formula	space group	case	method	remark	work function [eV]	lab value
CoNiB2	Amm2	(010) surface, 5.8 Å film	DFT (PBEsol)	-	5.02	-
Sb₂Te₃	-	As incorporated on the Te sublattice (6-fold site) in a sheet, under -2% of biaxial strain in its plane, 16.7% As	r²SCAN+D3(BJ)	-	5.04	-
(110) RhAl₃ surface	P4/mmm	4.0 Å film	DFT-LDA	-	4.64	-
(001) B31 NiSi surface	-	11.2 Å film	DFT (PBEsol)	-	4.53	NiSi (Pnma): work function 4.84 eV (approximate value)
MoReS₄	C2/m	sheet, 2 layers	DFT (PBE)	-	4.24	-
(100) NbP₂ surface	C2/m	11.6 Å film	rev-vdW-DF2	-	4.00	-
(110) VFeSb surface	F4̄3m	10.1 Å film	DFT-LDA	doubtful	4.54	-
ScInN2	P4/mmm	(110) surface, 6.9 Å film	DFT-LDA	-	4.03	-
(100) AlSnN₂Br surface	I4̄m2	5.5 Å film	DFT (PBEsol)	-	5.23	-
LiMg2	P63/mmc	(0001) surface, 22.7 Å film	PBE+D3(BJ)	-	3.88	-
(111) face-centered cubic Cu surface	-	8.4 Å film	rSCAN	-	4.92	work function 4.76 eV ((111) face, photoelectric)
(100) TaTe₄ surface	P4/mcc	13.2 Å film	DFT (PBEsol)	-	4.70	-
Ti4O5	I4/m	(100) surface, 10.0 Å film	DFT-LDA	-	2.76	-
HfMoN2	P-6m2	(11-20) surface, 5.9 Å film	DFT (PBEsol)	-	3.98	-
TaB	-	(110) film, about 11 Å thick, with Nb for the outermost Ta	DFT (PBE)	-	4.05	-
(001) PdNiGeSi surface	P2₁/m	6.0 Å film	DFT (PBE)	-	4.49	-